Calculated properties

Within TASK, tetragonal Co₂PdSi₂ (space group P4/mbm, no. 127) (under biaxial strain of +2.4% in the (100) plane) is found to have a DOS near EF (about ±0.2 eV) of 0.511 states/eV per atom.

SiMnSe4 (space group C2/m) was studied in PBEsol, where its DOS near EF (about ±0.2 eV) equals 0.218 states/eV per atom, its spin polarization near EF equals 1.19 % and its largest on-site spin moment equals 3.187 Bohr magnetons.

Within MACE-MPA-0 (machine-learned potential), tetragonal TiNb₄ (space group I4/m, no. 87) is found to have a lowest zone-centre optic mode frequency (negative when imaginary) of 135.7 1/cm.

Within PBEsol, tetragonal Co₃GeTe₄ (space group I-42m, no. 121) (moments aligned ferromagnetically) is found to have a DOS near EF (about ±0.4 eV) of 1.006 states/eV per atom, a spin polarization near EF of -4.09 % and a largest on-site spin moment of 0.959 Bohr magnetons.

Within r²SCAN, tetragonal magnesium fluorozirconate (space group P4/mmm, no. 123) (ordered P4/mmm structure with 33% unlike-atom pairs) is found to have a cell volume per atom of 16.7 Å^3/atom.

Measurements on CdTe (zincblende, F-43m) find a bulk modulus of 44.5 GPa. rhombohedral cadmium(II) telluride (space group R3m, no. 160) was studied in PBE0-1/3, where its bulk modulus equals 42 GPa.

Experiment gives unstrained Sc2S3 (Fddd) a band gap of 2.8 eV. Within PBEsol, orthorhombic scandium sesquisulfide (space group Fddd, no. 70) (-1.6% uniaxial strain parallel to [001]) is found to have a calculated band gap of 0.71 eV.

In experiments on Cd0.75Hg0.25Te (alloy, F-43m), the optical gap is 1.03 eV (film, electrodeposited, annealed at 300 C, optical absorption). Cd3HgTe4 (space group Fmm2) was studied in HSE06, where its calculated band gap equals 1.08 eV.

orthorhombic Fe₆OF₁₁ (space group Amm2, no. 38) was studied in PBE+U, where its largest on-site spin moment equals 4.340 Bohr magnetons.

Within PBEsol, monoclinic NbV₇B₈ (space group C2, no. 5) (under biaxial strain of +3% in the (001) plane) is found to have a calculated band gap of 0.00 eV.

RuTeCl (space group P1) was studied in optB88-vdW (remark: doubtful: it includes the strain energy of another functional's geometry), where its E − E(C2/m ordering) equals -6.489 meV atom⁻¹.

trigonal ZrSnPt₃Se₁₀ (space group P3m1, no. 156) (under biaxial strain of +0.8% in the (0001) plane) was studied in vdW-DF-C09, where its DOS near EF (about ±0.4 eV) equals 0.204 states/eV per atom.

Within HSE12s, hexagonal BaHfSe₃ (space group P6₃/mmc, no. 194) is found to have a calculated direct band gap of 0.248 eV.

Within SCAN, cubic iron disilicide (space group Fm-3m, no. 225) is found to have a DOS near EF (about ±0.2 eV) of 0.841 states/eV per atom and a mean carrier speed at the Fermi energy of 4.348 10⁵ m/s.

Within r²SCAN, rhombohedral CdSnCl₆ (space group R-3, no. 148) (using the CdRhCl₆ cell parameters) is found to have an onset energy of strong light absorption (abs. coeff. 10/μm) of 3.531 eV, a reflectance (589 nm) of 12.84 %, a refractive index at 589 nm of 2.116, a 589 nm extinction coefficient of 0.000, a refractive index at 193 nm of 2.318 and a 193 nm extinction coefficient of 0.555.

rhombohedral In₂Ga₂NSb₃ (space group R-3m, no. 166) was studied in PBEsol (remark: without LO-TO splitting), where its highest-frequency Γ mode without LO–TO splitting equals 164 1/cm.